First-principles data

alpha-Gd$_{2}$S$_{3}$
functional: DFT-HSE06
computed smallest direct gap: 1.35 eV
density: 6.13 g/cm3
experiment: density = 6.187 g/cm³ (single crystal, X-ray)

NaTiH$_{4}$ (space group P4/nbm)
functional: DFT-r2SCAN
computed smallest direct gap: 1.03 eV

CsTlO$_{2}$ (space group R$\bar{3}$m)
functional: DFT-HSE06
computed smallest direct gap: 2.35 eV

Rb2SiF6 (space group Fm-3m)
functional: r2SCAN0
computed smallest direct gap: 10.99 eV
density: 3.55 g/cm3
energy above the lowest-energy combination of other phases: -89 meV per atom
experiment: density = 3.3383 g/cm³ (293 K)

Sn$_{2}$Ge$_{5}$Te$_{2}$I$_{10}$ (space group P$\bar{3}$m1)
functional: DFT-HSE06
computed smallest direct gap: 1.27 eV

Cs$_{2}$GeCl$_{6}$ (space group Fm$\bar{3}$m)
functional: HSEsol
computed smallest direct gap: 3.68 eV
density: 3.41 g/cm3
energy above the lowest-energy combination of other phases: -51 meV per atom
experiment: density = 3.45 g/cm³ ((NH4)2PtCl6 type, single crystal)

RbClO$_{4}$ (space group I4$_{1}$/amd)
functional: DFT-HSE06
computed smallest direct gap: 7.58 eV
density: 2.98 g/cm3
energy above the lowest-energy combination of other phases: 69 meV per atom
experiment: RbClO4 (orthorhombic, Pnma): density = 3.014 g/cm³ (single crystal)

LaCdPO (space group R$\bar{3}$m)
functional: DFT-HSE06
computed smallest direct gap: 2.17 eV
density: 6.09 g/cm3
energy above the lowest-energy combination of other phases: -30 meV per atom

Li$_{4}$CuF$_{7}$ (space group F$\bar{4}$3m)
functional: DFT-r2SCAN
computed smallest direct gap: 2.14 eV

Tl2Te5 (space group C2/m)
functional: DFT-HSE06
computed smallest direct gap: 0.47 eV

Tl2Mn3Se4 (space group Ibam)
functional: DFT-r2SCAN
computed smallest direct gap: 1.53 eV

δ-AlO(OH) (space group Pmn2$_{1}$)
functional: DFT-HSE06
computed smallest direct gap: 7.88 eV
density: 3.53 g/cm3
energy above the lowest-energy combination of other phases: 38 meV per atom
experiment: density = 3.533 g/cm³ (δ)